SOGGA predicts that Cu7Ag2 (#139) has a density of electronic states g(E) within roughly 0.2 eV on either side of the Fermi level of 0.305 states/eV per atom.
HSE06 predicts that Hf substituting for Gd in Gd2Ti2O7 (Fd-3m) (1 in 8) (remark: doubtful: it includes the strain energy of another functional's geometry) has a ΔE_sub of 1.43 eV.
r²SCAN+D3(BJ) predicts that a neutral K vacancy defect (site 3 of 3) in ordered Rb0.5K1.5AgSb (#6) (supercell size: 32 atoms) (remark: doubtful) has a total spin moment ms of the cell of 1 Bohr magnetons.
HSE06 predicts that the (11-20) surface of ZnCu2PdY4 (#166) (thickness t = 12.2 Å) has a density of electronic states g(E) within roughly 0.2 eV on either side of the Fermi level of 0.606 states/eV per atom.
GGA-PBEsol predicts that InHf2N (#160) has a bulk modulus of 155 GPa.
r²SCAN predicts that a neutral Ag vacancy defect in InCu4Ag (#216) (supercell size: 24 atoms) has a density of electronic states g(E) within roughly 0.4 eV on either side of the Fermi level of 0.345 states/eV per atom.
SevenNet-l3i5 (machine-learned potential) gives a Ge-on-Ti substitution in tetragonal TiSrO3 (#140) (1 out of 8) a ΔE_sub of 4.46 eV.
r²SCAN+SOC gives a Bi-on-Mg substitution in ordered Mg0.5Zn0.5SnAs2 (#82) (1 out of 5) (remark: doubtful: it includes the strain energy of another functional's geometry) a ΔE_sub of 3.21 eV.